fully quasi-harmonic phonons in HSE06 (with r2SCAN's k-mesh correction) predicts that Al2 Ni6 Y3 (Im-3m) has a mean linear thermal expansion at 300 K in the full quasi-harmonic approximation by HSE06 of 12.1 10⁻⁶/K.
fully quasi-harmonic phonons in HSE06 (with r2SCAN's k-mesh correction) gives aluminum diboride (P6/mmm) a mean linear thermal expansion at 300 K in the full quasi-harmonic approximation by HSE06 of 9.8 10⁻⁶/K.